First-principles data

According to hybrid DFT (HSE06), K4PtP2S8 (No. 2) has a mass per unit volume of 2.685 g cm⁻³, an average nearest-neighbor distance of 2.363 Å, a unit cell dimension a of 6.482 Å, a unit cell dimension b of 7.044 Å, a cell length c of 9.168 Å and an average of the 4 shortest interatomic distances from the Pt site of 2.334 Å.

At the DFT (r2SCAN) level, Na2PbOTe (P4/mmm) shows a mass per unit volume of 5.973 g cm⁻³, an average nearest-neighbor distance of 2.577 Å, a unit cell dimension a of 4.713 Å, a cell length c of 4.965 Å and an average of the 2 shortest interatomic distances from the Pb site of 2.483 Å.

According to DFT (PBEsol), Bi3Sb2Te (No. 164) has a mass per unit volume of 8.740 g cm⁻³, an average nearest-neighbor distance of 3.139 Å, a unit cell dimension a of 4.525 Å, a cell length c of 10.69 Å and an average of the 6 shortest interatomic distances from the Bi site of 3.163 Å.

According to DFT (r2SCAN), HfTaCSb (No. 187) has a mass per unit volume of 12.40 g cm⁻³, an average nearest-neighbor distance of 2.423 Å, a unit cell dimension a of 3.411 Å, a cell length c of 13.11 Å and an average of the 3 shortest interatomic distances from the Ta site of 2.240 Å.

At the DFT (r2SCAN) level, In3S (No. 166) shows a mass per unit volume of 6.200 g cm⁻³, an average nearest-neighbor distance of 2.894 Å, a unit cell dimension a of 3.881 Å and an average of the 6 shortest interatomic distances from the S site of 2.824 Å.

According to DFT (r2SCAN), CaAu2Al (P63/mmc) has a mass per unit volume of 9.194 g cm⁻³, an average nearest-neighbor distance of 2.776 Å, a unit cell dimension a of 4.464 Å, a cell length c of 9.651 Å and an average of the 8 shortest interatomic distances from the Ca site of 3.100 Å.

According to DFT (r2SCAN), FePtCoNi5 (No. 123) has a mass per unit volume of 10.97 g cm⁻³, an average nearest-neighbor distance of 2.491 Å, a unit cell dimension a of 3.570 Å, a cell length c of 7.165 Å and an average of the 12 shortest interatomic distances from the Co site of 2.560 Å.

At the DFT (r2SCAN) level, MnCo5Pd2 (No. 139) shows a mass per unit volume of 9.368 g cm⁻³, an average nearest-neighbor distance of 2.599 Å, a unit cell dimension a of 5.198 Å, a cell length c of 7.380 Å and an average of the 12 shortest interatomic distances from the Pd site of 2.602 Å.

According to DFT (r2SCAN), Y4Ru3Pd (No. 123) has a mass per unit volume of 7.984 g cm⁻³, an average nearest-neighbor distance of 2.947 Å, a unit cell dimension a of 4.830 Å, a cell length c of 6.824 Å and an average of the 8 shortest interatomic distances from the Ru site of 2.950 Å.

At the DFT (r2SCAN) level, dihafnium nitride (No. 58) shows a mass per unit volume of 13.41 g cm⁻³, an average nearest-neighbor distance of 2.234 Å, a unit cell dimension a of 5.187 Å, a unit cell dimension b of 5.483 Å, a cell length c of 3.231 Å and a min. NN distance for Hf of 2.234 Å.

According to DFT (r2SCAN), CaAl2La (No. 225) has a mass per unit volume of 3.631 g cm⁻³, an average nearest-neighbor distance of 3.258 Å, a unit cell dimension a of 7.525 Å and an average of the 8 shortest interatomic distances from the Al site of 3.258 Å.

According to DFT (r2SCAN), CdLaYAl (F-43m) has a mass per unit volume of 5.630 g cm⁻³, an average nearest-neighbor distance of 3.276 Å, a unit cell dimension a of 7.567 Å and an average of the 8 shortest interatomic distances from the Cd site of 3.276 Å.

According to hybrid DFT (HSE06), KAlS2 (No. 40) has a mass per unit volume of 1.777 g cm⁻³, an average nearest-neighbor distance of 2.481 Å, a unit cell dimension a of 5.791 Å, a unit cell dimension b of 12.26 Å, a cell length c of 6.857 Å and an average distance between K and its 12 nearest neighbours of 3.735 Å.

At the DFT (r2SCAN) level, rubidium iodide (No. 216) shows a mass per unit volume of 2.468 g cm⁻³, an average nearest-neighbor distance of 3.594 Å, a unit cell dimension a of 8.299 Å and a min. NN distance for Rb of 3.594 Å. In experiments on RbI (NaCl type, Fm-3m), the density is 3.55 g/cm³.

At the DFT (r2SCAN) level, Sn2CN4 (No. 41) shows a mass per unit volume of 3.810 g cm⁻³, an average nearest-neighbor distance of 1.673 Å, a unit cell dimension a of 6.242 Å, a unit cell dimension b of 15.13 Å, a cell length c of 5.639 Å and an average of the 4 shortest interatomic distances from the Sn site of 2.027 Å.

According to DFT (r2SCAN), Ti3Cu2 (No. 139) has a mass per unit volume of 6.102 g cm⁻³, an average nearest-neighbor distance of 2.622 Å, a unit cell dimension a of 3.079 Å, a cell length c of 15.54 Å and a Ti-site bond distance averaged over the first neighbor shell of 2.854 Å.